- BaSrNBr (space group R3m, No. 160), under uniaxial strain of +2.4% in the [0001] direction: DFT (PBEsol) E<sub>strained</sub> − E<sub>unstrained</sub> 3.266 meV atom⁻¹, σ<sub>uniaxial</sub> (tensile > 0) 1.691 GPa
- zinc-blende AlP (space group F-43m, No. 216), -1.6% (001) biaxial strain: GFN1-xTB (tight binding) E<sub>strained</sub> − E<sub>unstrained</sub> 3.648 meV atom⁻¹, average of the two in-plane principal stresses (tension taken as positive) -1.739 GPa